{"formula": "W(110) with adsorbed W(C2H5)", "xc": "rev-vdW-DF2", "shortest W_ads–W_surf distance [angstrom]": 2.46, "shortest C–W bond length between adsorbate and surface [angstrom]": 2.43, "shortest H–W bond length between adsorbate and surface [angstrom]": 2.11, "longest tungsten-carbon bond length in the adsorbate [angstrom]": 2.66, "longest carbon-hydrogen bond length in the adsorbate [angstrom]": 1.15, "intra-adsorbate C–C bond length [angstrom]": 1.52}